Calculated properties

Formula & Case & Method & Remark & Total energy minus that of the AbBcA BcCaB stacking [meV per unit cell] \\
\hline
a bilayer of α-In2Se3-type In2Te3 (fourfold side down) midway between AbBcA BcCaB and AbBcA CaAbC stacking & sites lettered from the bottom, anions in capitals & optB86b-vdW & not checked against measurements; rough, as the gap is nearly or fully closed; a layer's own planes slip at some shifts, so it may keep its form only by symmetry; a layer's own planes begin to slip between the stable stackings; sensitive to the choice of valence shells & 40.68 \\